Compound; Case; Theory; Remark; Result
F-43m phase of AlP with Se-for-P substitution at 6.25% of the P positions (doping level 1.5×10²¹ cm⁻³); periodic array of neutral dopants, at the undoped r2SCAN lattice, no spin-orbit coupling; r²SCAN; the same calculation in HSE06 missed its lab check; theoretical change in the band gap on doping (between the host-like band edges) 0.043 eV
clean Ag(111) surface; "Cl atom (in Cl4Mo; bonded to Mo, and to 2 Ag of the surface) of the adsorbed product of the step MoCl5 → MoCl4* + Cl*, coverage 0.87 per nm²"; PBEsol ΔSCF on r²SCAN+rVV10 geometries; "its lab check passed, but had no case like this; may be in another magnetic state; the product may have lower forms"; core-level Cl 2p3/2 binding energy (from the Fermi level, calibrated to one measured line) 197.33 eV